compound; symmetry; case; theory; remark; result
ordered Ga₀.₁₂₅Al₀.₈₇₅N; Cm, monoclinic; molybdenum interstitial defect, an ordered alloy; r2SCAN with HSE06 band edges; "a lower state may be missing; the guest may have taken a host atom's site"; most positive thermodynamically stable charge state 5 e
ferroelectric lithium tantalate; R3c, rhombohedral; gallium substituting for lithium; DD-RSH-CAM; a further charge may be stable; "most positive thermodynamically stable charge state 2 e; minimum stable charge state 0.00 e"
4H-SiC; P63mc; Ga on C's site, on the 2b site with 4 Si neighbours at a mean 1.88 Å; DD-RSH-CAM; "a charge may not be stable; this method missed its lab check"; most positive thermodynamically stable charge state 3 e
zinc(II) selenide; -; tantalum interstitial defect; hybrid DFT (HSE06); "a lower state may be missing; a further charge may be stable; this method missed its lab check"; "most positive thermodynamically stable charge state 3 e; minimum stable charge state 0.00 e"
alpha-Si3N4; P31c; Hf on Si's site, on the 6c site with 4 N neighbours at a mean 1.74 Å; hybrid DFT (HSE06); a further charge may be stable; most positive thermodynamically stable charge state 0.00 e
tantalum(V) nitride; Cmcm, orthorhombic; zirconium substituting for tantalum, on the 4c site with 6 N neighbours at a mean 2.08 Å; DD-RSH-CAM; this method missed its lab check; "most positive thermodynamically stable charge state 3 e; minimum stable charge state -1 e"
β-gallium(III) oxide; -; rhenium substituting for gallium, on the 4i site with 6 O neighbours at a mean 2.00 Å; hybrid DFT (HSE06); "the carriers may be the host's own; a charge may not be stable; a further charge may be stable"; most positive thermodynamically stable charge state 4 e
hexagonal lanthana; P-3m1, trigonal; carbon substituting for oxygen, on the 1a site with 6 La + 6 O neighbours at a mean 2.94 Å; DD-RSH-CAM; a further charge may be stable; "most positive thermodynamically stable charge state 6 e; minimum stable charge state -2 e"
2H-MoSe2; P63/mmc; interstitial Cu; r2SCAN+rVV10 with HSE06 band edges; a lower state may be missing; "most positive thermodynamically stable charge state 1 e; minimum stable charge state 0.00 e"
c-boron nitride; -; aluminum interstitial defect; r2SCAN with HSE06 band edges; "a lower state may be missing; the guest may have taken a host atom's site; a further charge may be stable"; "most positive thermodynamically stable charge state 3 e; minimum stable charge state -1 e"
In4AsP3; P-43m; interstitial F, an ordered alloy; hybrid DFT (HSE06); "a lower state may be missing; a further charge may be stable; this method missed its lab check"; "most positive thermodynamically stable charge state 1 e; minimum stable charge state -1 e"
B-tantala; -; gallium substituting for tantalum; r2SCAN with HSE06 band edges; a further charge may be stable; "most positive thermodynamically stable charge state 0.00 e; minimum stable charge state -2 e"
GeSi3; P-4m2; Gd on Ge's site, an ordered alloy; r2SCAN with HSE06 band edges; "a further charge may be stable; this method missed its lab check"; "most positive thermodynamically stable charge state 1 e; minimum stable charge state -1 e"
cubic aluminium phosphide; -; chlorine interstitial defect; hybrid DFT (HSE06); "a lower state may be missing; this method missed its lab check"; "most positive thermodynamically stable charge state 1 e; minimum stable charge state -1 e"
arsenic selenide; C2/m, monoclinic; hydrogen substituting for selenium, on the 4i site with 3 As neighbours at a mean 2.64 Å; r2SCAN+rVV10 with HSE06 band edges; this method missed its lab check; "most positive thermodynamically stable charge state 1 e; minimum stable charge state -1 e"
wurtzite CdS; P63mc; interstitial Fe; r2SCAN+rVV10 with HSE06 band edges; "a lower state may be missing; a further charge may be stable"; "most positive thermodynamically stable charge state 2 e; minimum stable charge state 0.00 e"